DFT results

α-cristobalite SiO2(101) with 4.9 single Si-OH groups per nm², reaction O-SiMe3* + NH3 → O-H* + SiMe3(NH2) (inhibitor's displacement; following O-H* + SiMe3(NMe2) → O-SiMe3* + HNMe2; the grafted Si is bonded to one O of the surface), in-plane supercell area 1.63 nm² | transition-state theory on ωB97M-V//r2SCAN+rVV10 (remark: not checked against measurements; a higher saddle may lie on the way) | log10 of the rate in s⁻¹ per unoccupied site for gas-phase reactant at 1 Torr crossing the barrier at 100 °C -14.1 | log10 of the rate in s⁻¹ per unoccupied site for gas-phase reactant at 1 Torr crossing the barrier at 200 °C -10.8 | log10 of the rate in s⁻¹ per unoccupied site for gas-phase reactant at 1 Torr crossing the barrier at 300 °C -8.7 | log10 of the rate in s⁻¹ per unoccupied site for gas-phase reactant at 1 Torr crossing the barrier at 400 °C -7.2 | log10 of the rate constant in s⁻¹ from the adsorbed state at 100 °C -11.4 | log10 of the rate constant in s⁻¹ from the adsorbed state at 200 °C -6.5
otherwise H-passivated Si(110) surface, reaction GeH4(g) → GeH3* + H* (dissociative adsorption) at two bonded surface atoms (bare Ge and bare Ge), in-plane supercell area 1.25 nm² | transition-state theory on HSE06-D3(BJ)//r2SCAN+rVV10 (remark: r2SCAN+rVV10 missed its lab check on barriers) | log10 of the rate in s⁻¹ per unoccupied site for gas-phase reactant at 1 Torr crossing the barrier at 400 °C 0.0 | log10 of the rate in s⁻¹ per unoccupied site for gas-phase reactant at 1 Torr crossing the barrier at 600 °C 0.7 | log10 of the rate in s⁻¹ per unoccupied site for gas-phase reactant at 1 Torr crossing the barrier at 800 °C 1.3 | log10 of the rate in s⁻¹ per unoccupied site for gas-phase reactant at 1 Torr crossing the barrier at 1000 °C 1.6 | log10 of the rate constant in s⁻¹ from the adsorbed state at 400 °C 6.3 | log10 of the rate constant in s⁻¹ from the adsorbed state at 600 °C 7.7
β-Si3N4(0001) passivated by 6.0 NH2 and 6.0 NH per nm², etch step (*N)SiF3 + PF5(g) → *N(PF4) + SiF4(g) (PF5 breaking the last Si-N back bond; once the site has reacted with 2 HF; the site also has a dative bond), 1.50 nm² slab cell | transition-state theory on r2SCAN+rVV10 (remark: this method missed its lab check on barriers; a higher saddle may lie on the way; other bonds change too; the reference surface relaxed to a lower form) | base-10 logarithm of the forward rate per unoccupied site in s⁻¹, from the gas at 1 Torr, 25 °C -20.9 | base-10 logarithm of the forward rate per unoccupied site in s⁻¹, from the gas at 1 Torr, 250 °C -12.2 | base-10 logarithm of the forward rate per unoccupied site in s⁻¹, from the gas at 1 Torr, 600 °C -7.3 | log10 of the rate constant (s⁻¹) from the adsorbed state at 25 °C -14.7 | log10 of the rate constant (s⁻¹) from the adsorbed state at 250 °C -3.9 | log10 of the rate constant (s⁻¹) from the adsorbed state at 600 °C 1.9
(100) silicon with a 2×1 dimer reconstruction and every dimer atom singly Cl-terminated, etch step (*Si)2(*SiCl)SnCl + HCl(g) → (*Si)(*SiCl)SnCl2 + *SiH (HCl breaking the Sn-Si back bond; Sn in place of the reacting Si atom), A_cell = 1.18 nm² | transition-state theory on HSE06-D3(BJ)//r2SCAN+rVV10 with a ωB97M-V cluster correction (remark: r2SCAN+rVV10 missed its lab check on barriers; a higher saddle may lie on the way; a lower path may exist) | log10 of the forward rate per vacant site (s⁻¹) from the gas at a reactant partial pressure of 1 Torr and 25 °C -26.3 | log10 of the forward rate per vacant site (s⁻¹) from the gas at a reactant partial pressure of 1 Torr and 250 °C -13.8 | log10 of the forward rate per vacant site (s⁻¹) from the gas at a reactant partial pressure of 1 Torr and 600 °C -7.0 | log10 of the rate constant in s⁻¹ for reaction from the adsorbed state at 25 °C -19.8 | log10 of the rate constant in s⁻¹ for reaction from the adsorbed state at 250 °C -6.4
4H-SiC(0001), with one OH on each top Si atom, reaction O-H* + MoO2Cl2 → O-MoO2Cl* + HCl (first ligand exchange), 0.98 nm² cell | transition-state theory on rev-vdW-DF2//r2SCAN+rVV10 (remark: r2SCAN+rVV10 missed its lab check on barriers; a higher saddle may lie on the way; on the hexagonally stacked one of this polytype's two terraces) | log10 of the rate in s⁻¹ per unoccupied site for gas-phase reactant at 1 Torr crossing the barrier at 100 °C -6.1 | log10 of the rate in s⁻¹ per unoccupied site for gas-phase reactant at 1 Torr crossing the barrier at 200 °C -5.0 | log10 of the rate in s⁻¹ per unoccupied site for gas-phase reactant at 1 Torr crossing the barrier at 300 °C -4.3 | log10 of the rate in s⁻¹ per unoccupied site for gas-phase reactant at 1 Torr crossing the barrier at 400 °C -3.8 | log10 of the rate constant in s⁻¹ from the adsorbed state at 100 °C 1.9 | log10 of the rate constant in s⁻¹ from the adsorbed state at 200 °C 3.8
clean Si(001)-2×1 with one Sb atom at the nearest top-layer site of the same type, not bonded to the site, reaction AsH3(g) → AsH2* + H* (dissociative adsorption) at the two atoms of one dimer (bare Si and bare Si), in-plane supercell area 2.36 nm² | transition-state theory on HSE06-D3(BJ)//r2SCAN+rVV10 (remark: r2SCAN+rVV10 missed its lab check on barriers) | log10 of the rate in s⁻¹ per unoccupied site for gas-phase reactant at 1 Torr crossing the barrier at 1000 °C 4.5 | log10 of the rate constant in s⁻¹ from the adsorbed state at 400 °C 8.5 | log10 of the rate constant in s⁻¹ from the adsorbed state at 600 °C 9.5 | log10 of the rate constant in s⁻¹ from the adsorbed state at 800 °C 10.1 | log10 of the rate constant in s⁻¹ from the adsorbed state at 1000 °C 10.5
hydrogen-terminated germanium (110) with one Ge-H bond per top-layer atom, etch step (*Ge)(*GeH)2GeH + HCl(g) → (*Ge)(*GeH)2GeCl + H2(g) (HCl replacing H), A_cell = 1.36 nm² | transition-state theory on RPBE//r2SCAN+rVV10 (remark: r2SCAN+rVV10 missed its lab check on barriers) | log10 of the forward rate per vacant site (s⁻¹) from the gas at a reactant partial pressure of 1 Torr and 25 °C -21.4 | log10 of the forward rate per vacant site (s⁻¹) from the gas at a reactant partial pressure of 1 Torr and 250 °C -10.8 | log10 of the forward rate per vacant site (s⁻¹) from the gas at a reactant partial pressure of 1 Torr and 600 °C -5.0
aminated m-HfO2(001) (3.8 bridging NH2/nm², 3.8 bridging OH/nm²), etch step *Hf + *OH + HCl(g) → *Hf-Cl + H2O(g) (HCl turning OH into H2O), 1.06 nm² slab cell | transition-state theory on HSE06-D3(BJ)//r2SCAN+rVV10 (remark: not checked against measurements; the products lie above the transition state; the surface is metastable, as it has a lower form) | base-10 logarithm of the forward rate per unoccupied site in s⁻¹, from the gas at 1 Torr, 250 °C 4.5 | base-10 logarithm of the forward rate per unoccupied site in s⁻¹, from the gas at 1 Torr, 600 °C 3.7 | log10 of the rate constant (s⁻¹) from the adsorbed state at 25 °C 10.8 | log10 of the rate constant (s⁻¹) from the adsorbed state at 250 °C 11.3 | log10 of the rate constant (s⁻¹) from the adsorbed state at 600 °C 11.5
bare NiO(100), etch step CH3Cl(g) → CH3 (on 1 Ni) + Cl (on 1 Ni) (CH3Cl breaking its C-Cl bond), 1.38 nm² cell | transition-state theory on RPBE//r2SCAN+rVV10 (remark: not checked against measurements; a structure isn't fully relaxed; its electronic state is in doubt; no Hubbard U) | base-10 logarithm of the forward rate per unoccupied site in s⁻¹, from the gas at 1 Torr, 25 °C -23.2 | base-10 logarithm of the forward rate per unoccupied site in s⁻¹, from the gas at 1 Torr, 250 °C -11.6 | base-10 logarithm of the forward rate per unoccupied site in s⁻¹, from the gas at 1 Torr, 600 °C -5.1
clean Ge(001)-2×1, reaction SiH2Cl2(g) → SiHCl2* + H* (dissociative adsorption; SiHCl2 goes to the Sn atom and H to the Ge atom) at neighbouring atoms of two dimers in one row (bare Ge and bare Sn), 2.56 nm² cell | transition-state theory on r2SCAN+rVV10 (remark: this method missed its lab check on barriers) | log10 of the rate in s⁻¹ per unoccupied site for gas-phase reactant at 1 Torr crossing the barrier at 300 °C -0.5 | log10 of the rate in s⁻¹ per unoccupied site for gas-phase reactant at 1 Torr crossing the barrier at 400 °C -0.3 | log10 of the rate in s⁻¹ per unoccupied site for gas-phase reactant at 1 Torr crossing the barrier at 500 °C 0.0 | log10 of the rate constant in s⁻¹ from the adsorbed state at 300 °C 7.2 | log10 of the rate constant in s⁻¹ from the adsorbed state at 400 °C 7.9 | log10 of the rate constant in s⁻¹ from the adsorbed state at 500 °C 8.3
biaxially strained GaN(10-10) (+3.0% in plane, otherwise clean), reaction NH3(g) + CH3* → NH2* + CH4(g) (exchange with a surface group; the molecule's H atom bonds to the surface group's C atom, and the rest of the molecule stays on the surface) at a surface Ga atom, H bonded to a neighbouring N, A = 1.40 nm² per cell | transition-state theory on HSE06-D3(BJ)//r2SCAN+rVV10 (remark: not checked against measurements) | log10 of the rate in s⁻¹ per unoccupied site for gas-phase reactant at 1 Torr crossing the barrier at 700 °C 1.8 | log10 of the rate in s⁻¹ per unoccupied site for gas-phase reactant at 1 Torr crossing the barrier at 900 °C 1.9 | log10 of the rate in s⁻¹ per unoccupied site for gas-phase reactant at 1 Torr crossing the barrier at 1100 °C 2.1 | log10 of the rate constant in s⁻¹ from the adsorbed state at 700 °C 5.5 | log10 of the rate constant in s⁻¹ from the adsorbed state at 900 °C 6.9 | log10 of the rate constant in s⁻¹ from the adsorbed state at 1100 °C 7.9
amorphous InGaZnO4 with 6.9 OH/nm², reaction O-Ti(OiPr)3* + H2O → O-Ti(OH)(OiPr)2* + iPrOH (co-reactant's ligand exchange; following O-H* + Ti(OiPr)4 → O-Ti(OiPr)3* + iPrOH; the grafted Ti is bonded to one O and one OH of the surface), in-plane supercell area 1.16 nm² | transition-state theory on r2SCAN+rVV10 (remark: this method missed its lab check on barriers; one patch of a glass that a learned potential made; the products lie above the transition state) | log10 of the rate in s⁻¹ per unoccupied site for gas-phase reactant at 1 Torr crossing the barrier at 200 °C 2.7 | log10 of the rate in s⁻¹ per unoccupied site for gas-phase reactant at 1 Torr crossing the barrier at 300 °C 2.6 | log10 of the rate in s⁻¹ per unoccupied site for gas-phase reactant at 1 Torr crossing the barrier at 400 °C 2.6 | log10 of the rate constant in s⁻¹ from the adsorbed state at 100 °C 1.2 | log10 of the rate constant in s⁻¹ from the adsorbed state at 200 °C 3.6 | log10 of the rate constant in s⁻¹ from the adsorbed state at 300 °C 5.2
TiO2 termination of the clean tetragonal SrTiO3(001) surface, etch step NF3(g) → F (on 1 Ti) + NF2 (on 1 Ti), where the NF2 is held only through its F, with no bond from its N to the surface (NF3 breaking its N-F bond), 1.21 nm² slab cell | transition-state theory on r2SCAN+rVV10 (remark: not checked against measurements) | base-10 logarithm of the forward rate per unoccupied site in s⁻¹, from the gas at 1 Torr, 25 °C 3.4 | base-10 logarithm of the forward rate per unoccupied site in s⁻¹, from the gas at 1 Torr, 250 °C 3.1 | base-10 logarithm of the forward rate per unoccupied site in s⁻¹, from the gas at 1 Torr, 600 °C 3.1 | log10 of the rate constant (s⁻¹) from the adsorbed state at 25 °C 7.5 | log10 of the rate constant (s⁻¹) from the adsorbed state at 250 °C 10.1 | log10 of the rate constant (s⁻¹) from the adsorbed state at 600 °C 11.5
amorphous Al2O3 surface with an F coverage of 7.2 nm⁻², ligand transfer F* + BCl3 → Cl* + BFCl2, which hands Cl to a top Al atom (originally bonded to 2 O and 2 F), 1.11 nm² slab cell | transition-state theory on rev-vdW-DF2//r2SCAN+rVV10 (remark: r2SCAN+rVV10 missed its lab check on barriers; a barrierless path may exist; a lower path may exist; one patch of a glass that a learned potential made; the surface is metastable, as it has a lower form) | base-10 logarithm of the forward rate per unoccupied site in s⁻¹, from the gas at 1 Torr, 150 °C 2.7 | base-10 logarithm of the forward rate per unoccupied site in s⁻¹, from the gas at 1 Torr, 250 °C 2.4 | base-10 logarithm of the forward rate per unoccupied site in s⁻¹, from the gas at 1 Torr, 350 °C 2.3 | log10 of the rate constant (s⁻¹) from the adsorbed state at 150 °C 9.3 | log10 of the rate constant (s⁻¹) from the adsorbed state at 250 °C 9.8 | log10 of the rate constant (s⁻¹) from the adsorbed state at 350 °C 10.2
clean Si0.75Ge0.25(001)-(2×1), reaction AsH3(g) → AsH2* + H* (dissociative adsorption) at the two atoms of one dimer (bare Si and bare Si), in-plane supercell area 2.41 nm² | transition-state theory on rev-vdW-DF2//r2SCAN+rVV10 (remark: r2SCAN+rVV10 missed its lab check on barriers; one random arrangement of the alloy) | log10 of the rate in s⁻¹ per unoccupied site for gas-phase reactant at 1 Torr crossing the barrier at 400 °C 3.8 | log10 of the rate in s⁻¹ per unoccupied site for gas-phase reactant at 1 Torr crossing the barrier at 600 °C 3.5 | log10 of the rate in s⁻¹ per unoccupied site for gas-phase reactant at 1 Torr crossing the barrier at 800 °C 3.4 | log10 of the rate in s⁻¹ per unoccupied site for gas-phase reactant at 1 Torr crossing the barrier at 1000 °C 3.3 | log10 of the rate constant in s⁻¹ from the adsorbed state at 400 °C 8.6 | log10 of the rate constant in s⁻¹ from the adsorbed state at 600 °C 9.5
clean Si(001)-(2×1) with a subsurface Sn atom under the reaction site, reaction AsH3(g) → AsH2* + H* (dissociative adsorption) at the two atoms of one dimer (bare Si and bare Si), in-plane supercell area 2.36 nm² | transition-state theory on RPBE//r2SCAN+rVV10 (remark: r2SCAN+rVV10 missed its lab check on barriers) | log10 of the rate in s⁻¹ per unoccupied site for gas-phase reactant at 1 Torr crossing the barrier at 400 °C 0.9 | log10 of the rate in s⁻¹ per unoccupied site for gas-phase reactant at 1 Torr crossing the barrier at 600 °C 1.3 | log10 of the rate in s⁻¹ per unoccupied site for gas-phase reactant at 1 Torr crossing the barrier at 800 °C 1.6 | log10 of the rate in s⁻¹ per unoccupied site for gas-phase reactant at 1 Torr crossing the barrier at 1000 °C 1.8